cubic AgLi3 (Fm-3m), neutral lithium on the silver site (LiAg), Li-rich environment, 32 atoms per supercell by PBEsol → ΔEf 0.11 eV
trigonal WSSe (P-3m1), neutral tungsten vacancy (VW), supercell size: 24 atoms, reference: pure elements by PET-OMat-S+D3(BJ) (machine-learned potential) → ΔEf 5.04 eV
rhombohedral AlScInLuO6 (R3), neutral aluminum on the scandium site (AlSc), supercell size: 40 atoms, reference: pure elements by SCAN (remark: doubtful: it includes the strain energy of another functional's geometry) → ΔEf 2.12 eV
orthorhombic scandium tantalate (ScTaO4) (Cmmm), neutral oxygen vacancy (VO) (next to 2 Sc and 1 Ta), supercell size: 24 atoms, reference: pure elements by LAK (remark: doubtful: it includes the strain energy of another functional's geometry) → ΔEf 7.31 eV
α-PbO2-type GeO2 (Pbcn), neutral O interstitial, 24-atom cell, O-rich by PBE+D3 (remark: doubtful: it includes the strain energy of another functional's geometry) → ΔEf 4.56 eV
trigonal ordered MoSe0.5Te1.5 (P3m1), neutral tellurium vacancy (VTe) (site 1 of 3), supercell size: 24 atoms, reference: pure elements by SevenNet-0 (machine-learned potential) (remark: doubtful: it includes the strain energy of another functional's geometry) → ΔEf 2.00 eV
graphite (C) (P63/mmc), neutral C vacancy (site 2 of 2), 48-atom cell, from the pure elements by rev-vdW-DF2 → ΔEf 7.97 eV
trigonal Ga2InSb3 (P3m1), neutral antimony vacancy (VSb) (next to 3 Ga and 1 In), supercell size: 24 atoms, reference: pure elements by PBE → ΔEf 2.14 eV
monoclinic ordered Hf0.75Zr0.25O2 (P2/m), neutral oxygen vacancy (VO) (site 4 of 4), supercell size: 24 atoms, reference: pure elements by r²SCAN (remark: doubtful: it includes the strain energy of another functional's geometry) → ΔEf 7.54 eV
trigonal AlGa2P3 (P3m1), neutral gallium vacancy (VGa) (site 3 of 4), supercell size: 48 atoms, reference: pure elements by SevenNet-l3i5+D3(BJ) (machine-learned potential) → ΔEf 3.10 eV
monoclinic ordered MoS0.25Se1.75 (Pm), neutral interstitial hydrogen atom (H_i), supercell size: 24 atoms, reference: pure elements by r²SCAN+D3(BJ) → ΔEf 1.23 eV
Ti3CN2 (P-3m1), neutral C-on-N antisite, 24-atom cell, from the pure elements by PET-OMAD-S (machine-learned potential) → ΔEf 1.91 eV
rhombohedral zinc sulphide (ZnS) (R3m), neutral sulfur vacancy (VS) (site 4 of 4), Zn-rich environment, 32 atoms per supercell by PBEsol → ΔEf 2.07 eV
BiSb3Se3Te3 (Cm), neutral Sb vacancy (site 1 of 3), 30-atom cell, from the pure elements by PBE+D3(BJ) → ΔEf 1.79 eV
monoclinic ordered Si0.5Ge0.5 (Pm), neutral silicon vacancy (VSi) (site 3 of 4), Ge-rich environment, 32 atoms per supercell by PBEsol (remark: doubtful) → ΔEf 2.34 eV
trigonal InCu2ScO4 (P-3m1), neutral scandium self-interstitial (Sc_i), supercell size: 32 atoms, reference: pure elements by SevenNet-l3i5 (machine-learned potential) → ΔEf -0.64 eV
Hf5CN4 (R-3m), neutral N vacancy (site 2 of 2), 30-atom cell, from the pure elements by PET-OMAD-S (machine-learned potential) → ΔEf 3.63 eV
rock-salt lanthanum antimonide (Fm-3m), neutral antimony vacancy (VSb), Sb-rich environment, 32 atoms per supercell by r²SCAN → ΔEf 3.57 eV
beta1-AlCu3, neutral copper vacancy (VCu) (next to 4 Al and 4 Cu), Al-rich environment, 32 atoms per supercell by r²SCAN+D3(BJ)-ATM → ΔEf 0.56 eV
α-calcium hydride, neutral hydrogen vacancy (VH) (4-fold site), Ca-rich environment, 24 atoms per supercell by PBEsol (remark: doubtful) → ΔEf 0.44 eV
trigonal ordered Sn0.5Ge0.25Si0.25 (P3m1), neutral silicon on the tin site (SiSn) (next to 3 Ge and 1 Si), supercell size: 32 atoms, reference: pure elements by MACE-MPA-0 (machine-learned potential) → ΔEf 0.17 eV
tetragonal ordered Zr0.5Ti0.5O2 (I-4m2), neutral titanium on the zirconium site (TiZr), in-plane strain: +1.6% biaxial, plane: (001), cell size: 30 atoms, μi = μi(pure element) by PBE (remark: doubtful) → ΔEf 1.19 eV
hexagonal ordered Ti2In0.5Al0.5C (P-6m2), neutral carbon vacancy (VC), supercell size: 32 atoms, reference: pure elements by LDA → ΔEf 3.35 eV
cubic Laves phase Co2Sc, neutral interstitial hydrogen atom (H_i), Co-rich environment, 24 atoms per supercell by PET-OMat-S (machine-learned potential) → ΔEf 0.09 eV
Bi2Sb4Te9 (P1), neutral Te vacancy (site 6 of 9), 30-atom cell, from the pure elements by PBE+D3(BJ) → ΔEf 1.84 eV
monoclinic In2Mg (C2/m), neutral magnesium on the indium site (MgIn), In-rich environment, 27 atoms per supercell by PET-OMAD-S (machine-learned potential) → ΔEf 0.02 eV
HfZrO4 (P-4m2), neutral Hf vacancy, 24-atom cell, from the pure elements by MACE-MPA-0+D3(BJ) (machine-learned potential) → ΔEf 16.47 eV
triclinic Si5C3 (P1), neutral silicon vacancy (VSi) (next to 4 C), C-rich environment, 32 atoms per supercell by r²SCAN → ΔEf 4.39 eV
trigonal Al3ScO6 (P-3m1), neutral scandium vacancy (VSc), supercell size: 40 atoms, reference: pure elements by SCAN (remark: doubtful: it includes the strain energy of another functional's geometry) → ΔEf 14.24 eV
cassiterite (tin dioxide), neutral tin vacancy (VSn), Sn-rich environment, 24 atoms per supercell by PBEsol → ΔEf 12.56 eV
tetragonal CuPd3 (I4/mmm), neutral copper vacancy (VCu), Cu-rich environment, 32 atoms per supercell by r²SCAN (remark: doubtful: it includes the strain energy of another functional's geometry) → ΔEf 1.35 eV
tetragonal Mg3Li2As2S (P4/mmm), neutral magnesium vacancy (VMg) (6-fold site), supercell size: 32 atoms, reference: pure elements by RPBE (remark: doubtful: it includes the strain energy of another functional's geometry) → ΔEf 2.34 eV